Calculated properties

Q: What does PBEsol on r2SCAN geometries give for Ir-site Cd in IrAl (Pm-3m) (remark: not checked against measurements)?
A: The dissolution energy of Cd with elemental bulk Cd and Ir as reference states is 3.02 eV.

Q: What does PBEsol on r2SCAN geometries give for Si-site Cd in NiSi (nickel monosilicide) (Pnma) (remark: not checked against measurements)?
A: The dissolution energy of Cd with elemental bulk Cd and Si as reference states is 1.75 eV.

Task: estimate the r2SCAN result for N-site Ge in Ta4N5 (I4/m) (lowest of the nonequivalent sites, elemental-reference or zero-vacancy-energy bounds for the rich limits, equilibrium with other compounds disregarded) (remark: not checked against measurements).
Answer: solution energy of Ge under Ta-rich conditions, relative to bulk Ge 3.40 eV and solution energy of Ge under N-rich conditions, relative to bulk Ge 4.97 eV

Task: estimate the optB86b-vdW on r2SCAN geometries result for Ti-site Zn in RuTi (Pm-3m) (chemical-potential range limited by precipitation of the pure elements or by vacancies forming spontaneously, without other compounds as competing phases) (remark: not checked against measurements; may not be converged with the cell's size).
Answer: solution energy of Zn under Ru-rich conditions, relative to bulk Zn -0.73 eV and solution energy of Zn under Ti-rich conditions, relative to bulk Zn 0.80 eV

Q: What does r2SCAN give for Ti-site vanadium in TiN (titanium nitride) (Fm-3m) (remark: not checked against measurements)?
A: The dissolution energy of V with elemental bulk V and Ti as reference states is 1.31 eV.

Q: What does RPBE on r2SCAN geometries give for W-site Ti in WC (tungsten carbide) (P-6m2) (chemical-potential range limited by precipitation of the pure elements or by vacancies forming spontaneously, without other compounds as competing phases) (remark: not checked against measurements; may not be converged with the cell's size)?
A: The solution energy of Ti under W-rich conditions, relative to bulk Ti is 0.16 eV and the solution energy of Ti under C-rich conditions, relative to bulk Ti is -0.25 eV.

Task: estimate the PBEsol on r2SCAN geometries result for Ir on Al's site in V2AlC (P63/mmc) (remark: not checked against measurements).
Answer: dissolution energy of Ir with elemental bulk Ir and Al as reference states 0.05 eV

Q: What does r2SCAN give for Nb-site Os in Nb4N3 (I4/mmm) (lowest-energy inequivalent site) (remark: not checked against measurements)?
A: The dissolution energy of Os with elemental bulk Os and Nb as reference states is 3.07 eV.

Q: What does PBE0-D3(BJ) on r2SCAN+rVV10 geometries give for one N2 molecule in amorphous La2Si2O7 (at one cell's lowest site, centred 2.37 Å from the nearest atom of the undisturbed glass, closest contact N to O 2.40 Å) (remark: not checked against measurements; a learned potential made the glass)?
A: The ΔE_sol (free gas → dissolved state, negative if exothermic) is 0.55 eV.

Task: estimate the r2SCAN result for interstitial Fe in CoSi2 (cobalt disilicide) (Fm-3m) (remark: not checked against measurements).
Answer: heat of solution of Fe from bulk iron -0.30 eV

Task: estimate the RPBE on rescaled r2SCAN geometries result for phosphorus trapped by the carbon vacancy in Ti2AlC (P63/mmc) (phosphorus absorbed from gaseous P2 at a site bordered by 6 Ti, counting the cost of creating the vacancy by moving one C to its elemental phase) (remark: not checked against measurements).
Answer: E_sol (no ZPE) 0.42 eV and solution energy including r2SCAN zero-point energy 0.48 eV

Task: estimate the optB86b-vdW on r2SCAN geometries result for vanadium-site Cd in VN (vanadium nitride) (P-6m2) (remark: not checked against measurements; a structure wasn't relaxed in its final electronic state).
Answer: dissolution energy of Cd with elemental bulk Cd and V as reference states 6.96 eV